Task: estimate the PBEsol+SOC result for MnMg3O4 (space group #139) (remark: not the ground state).
Answer: theoretical band gap 0.00 eV

Task: estimate the DFT (LDA) result for the (110) surface of Ti2NbCo (space group P4/mmm) (4.2 Å film).
Answer: work function 3.72 eV

Task: estimate the vdW-DF2 result for MoRu4Ni3 (space group Pmm2).
Answer: theoretical band gap 0.00 eV

Q: What does DFT-PBEsol give for Cl substituting for O (4-fold site) in M-type GdTaO4 (space group C2/c) (1 in 16)?
A: The theoretical widest gap near the Fermi level is 3.437 eV and the theoretical gap between filled and empty levels is 0.000 eV.

Task: estimate the HSE12 result for MgPbSn2Te4 (space group P2/m).
Answer: theoretical widest gap near the Fermi level 0.435 eV and theoretical gap between filled and empty levels 0.435 eV

Q: What does hybrid DFT (HSE06) give for a Tl-for-Ga substitution in Ga2Zn2CaBa (space group #164) (1 of 8 replaced)?
A: The density of states within about 0.4 eV of the Fermi level is 0.396 states/eV per atom.

Task: estimate the hybrid DFT (HSE06) result for Co substituting for Si in In2Si2O7 (space group Fd-3m) (1 in 8) (remark: doubtful).
Answer: theoretical widest gap near the Fermi level 2.506 eV

Q: What does PET-OMat-S (machine-learned potential) give for Al4AgNi3 (space group #229)?
A: The volume is 13.1 Å³ per atom.